{"compound": "cubic InN", "measured": "InN (wurtzite, P63mc): bulk modulus = 139 GPa (from measured elastic constants)", "method": "SevenNet-0 (machine-learned potential)", "bulk elastic modulus [GPa]": 116}
{"compound": "cubic HfNiGe", "space_group": "F-43m", "method": "vdW-DF-cx", "bulk elastic modulus [GPa]": 143}
{"compound": "orthorhombic Sr2Si", "space_group": "Pnma", "method": "DFT-PBEsol", "bulk elastic modulus [GPa]": 31}
{"compound": "tetragonal ordered Ga0.75Al0.25As", "space_group": "P-4m2", "method": "PET-OMAD-S (machine-learned potential)", "bulk elastic modulus [GPa]": 64}
{"compound": "K4IF3", "space_group": "Pm-3m", "method": "PBE+D3(BJ)", "bulk elastic modulus [GPa]": 22}
{"compound": "fluorite-type PtGa2", "system": "at the lattice parameters of AuGa2", "method": "DFT-PBE", "bulk elastic modulus [GPa]": 61}
{"compound": "tetragonal Ta3TiC4", "space_group": "P4/mmm", "method": "DFT-PBEsol", "bulk elastic modulus [GPa]": 326}
{"compound": "rock-salt LaP", "space_group": "Fm-3m", "system": "8 GPa", "measured": "LaP (Fm-3m) at ambient pressure: bulk modulus = 67 GPa", "method": "PET-OMAD-S (machine-learned potential)", "bulk elastic modulus [GPa]": 93}
{"compound": "cubic TiOs", "space_group": "Pm-3m", "system": "at the lattice parameters of HfOs", "method": "AM05", "bulk elastic modulus [GPa]": 129}
{"compound": "cubic YHg", "space_group": "Pm-3m", "method": "DFT-PBEsol", "bulk elastic modulus [GPa]": 74}
{"compound": "rhombohedral NiGa", "space_group": "R-3m", "method": "PET-OMAD-S (machine-learned potential)", "bulk elastic modulus [GPa]": 153}
{"compound": "cubic TiC", "measured": "bulk modulus = 240 GPa", "method": "DFT-PBE", "bulk elastic modulus [GPa]": 254}